DFT (LDA) run on Cu2CdO4 [I41/a, No. 88] finished: formation energy = -1.0 eV per atom
DFT (PBE) run on Ba2SrNb3O9 [P4/mmm] finished: formation energy = -2.8 eV per atom
PET-OMat-S (machine-learned potential) run on Pt2InAs [Pmn21] finished: formation energy = -0.4 eV per atom
DFT (PBE) run on TiSi3O8 [P-6m2], P-6m2 order with 30% unlike pairs (remark: doubtful: it includes the strain energy of another functional's geometry) finished: formation energy = -2.8 eV per atom
DFT (r2SCAN) run on ordered Na0.5Li0.5NbO3 [Cmmm, No. 65] (remark: doubtful: it includes the strain energy of another functional's geometry) finished: formation energy = -2.8 eV per atom
DFT (LDA) run on pyrite-type iridium oxide finished: formation energy = -1.1 eV per atom [measured: IrO2 (tetragonal, P42/mnm): formation enthalpy -249.4 kJ/mol (298 K)]
DFT (LDA) run on WHfV2O8 [Cmmm, No. 65] finished: formation energy = -2.9 eV per atom
DFT (LDA) run on Ge2VSbSe5 [P3m1, No. 156] finished: formation energy = -0.3 eV per atom
PET-OMAD-S+D3(BJ) (machine-learned potential) run on ordered MgSe0.25Te0.75 [Pmm2, No. 25] finished: formation energy = -0.9 eV per atom
DFT (PBEsol) run on TaNbCN [Pmm2, No. 25] finished: formation energy = -0.8 eV per atom
revTPSS run on ordered RuGe0.25Si0.75 [R3, No. 146] finished: formation energy = -0.6 eV per atom
DFT (PBEsol) run on ordered SnS0.5Se0.5 [P4/mmm, No. 123] finished: formation energy = -0.4 eV per atom
MACE-MPA-0 (machine-learned potential) run on ordered SrHf0.5Ti0.5O3 [P4/mmm, No. 123] finished: formation energy = -3.4 eV per atom
DFT (PBEsol) run on Al2NP [P-6m2] (remark: doubtful: it includes the strain energy of another functional's geometry) finished: formation energy = 0.2 eV per atom
DFT (PBE) run on RuZr2N3 [P-3m1] finished: formation energy = -1.0 eV per atom
MACE-MPA-0 (machine-learned potential) run on HfZr2GeO8 [I-4, No. 82] finished: formation energy = -3.1 eV per atom